Q: What does HSE06 hybrid DFT give for P at the C position neighboring P at the Si position in 4H-CSi (hk configuration, C(h) and Si(k) sites, total magnetic moment 0 μ_B for q = +2 and 1 μ_B for q = +1) (remark: one charge is never the lowest (negative U); the pair isn't bound at some charges; such values missed their lab check)?
A: The lattice relaxation energy in charge state +2, starting from the relaxed structure of charge state +1 is 0.73 eV, the Huang-Rhys parameter for charge state +2, from the relaxed geometry of charge state +1 is 13, the 1D effective phonon energy ħΩ, charge +2, +2/+1 CCD is 53 meV, the 1D effective phonon energy ħΩ, charge +1, +2/+1 CCD is 41 meV and the full width at half maximum of the emission band at 0 K for hole capture at charge +1 is 0.52 eV.

Q: What does DD-r²SCAN give for substitutional Ge neighboring substitutional N in diamond cubic Si (net magnetization 1 μB (q = 0), 0 μB (q = -1)) (remark: such values missed their lab check)?
A: The lattice relaxation energy in charge state 0, starting from the relaxed structure of charge state -1 is 0.30 eV, the Huang-Rhys parameter for charge state 0, from the relaxed geometry of charge state -1 is 17, the 1D effective phonon energy ħΩ, charge 0, 0/-1 CCD is 18 meV, the lattice relaxation energy in charge state -1, starting from the relaxed structure of charge state 0 is 0.21 eV, the Huang-Rhys parameter for charge state -1, from the relaxed geometry of charge state 0 is 13 and the 1D effective phonon energy ħΩ, charge -1, 0/-1 CCD is 17 meV.